compound  symmetry  case  method  remark  conduction-band effective mass [mₑ]
NaCuS  P4/nmm  +1% biaxial strain in the (001) plane  PBEsol  -  0.10
Ga4Te2SeS  P3m1  -  PBE+D3(BJ)  doubtful: the gap is so narrow that the bands may be inverted  0.11
In4Ga2P5As  Pm  -  RPBE  -  0.05
TlAlPAs  R3m, no. 160  -  PBEsol+D3  -  0.03
B2CS  R3m, no. 160  -  r2SCAN  -  0.36
cubic CsPbBr3  -  uniaxial strain ε = +0.8% along [111]  PBE  -  0.23
Ge2Bi2Se2Te3  Cm, no. 8  -  optB88-vdW  doubtful: the gap is so narrow that the bands may be inverted  0.16
BaSrTi2O6  I4mm, no. 107  -  LDA+U  -  0.66
SnWO5  I4mm  at 6 GPa  r2SCAN  -  1.18
In2Si2O7  Fd-3m  at 6 GPa  r2SCAN  -  0.31
zinc-blende AlP  F-43m  -0.8% biaxial strain in the (001) plane  r2SCAN  -  0.32
W2MoO9  Cmmm, no. 65  -  vdW-DF2  doubtful: the gap is so narrow that the bands may be inverted  0.23
Li8SnO6  R-3, no. 148  pressurized to 9 GPa  WC  -  0.64
Al4PAs2Sb  Pmm2, no. 25  -  PBE+D4  -  0.27
Zn4S2SeTe  P3m1  +1.5% uniaxial strain along [0001]  PBEsol  doubtful: the gap is so narrow that the bands may be inverted  0.11
Al2O3  R-3, no. 148  under biaxial strain of -4.5% in the (0001) plane  PBE  -  0.41